Computed values

Calculations on Gd5O4(SeO3)2Br3 (C2/m) with r2SCAN yield a d ln M/d ln V of 0.01 and a bulk modulus under hydrostatic loading of 46.3 GPa.

Calculations on Gd4Ni13C4 (Cmmm) with r2SCAN yield a d ln M/d ln V of 0.37 and a bulk modulus under hydrostatic loading of 166 GPa.

Calculations on Ni2O3 (Ia-3) with r2SCAN+U yield a d ln M/d ln V of 1.56 and a bulk modulus under hydrostatic loading of 187 GPa.

Calculations on Bi3SiO7 (P6_3) with r2SCAN yield a d ln M/d ln V of 0.30 and a bulk modulus under hydrostatic loading of 78.3 GPa.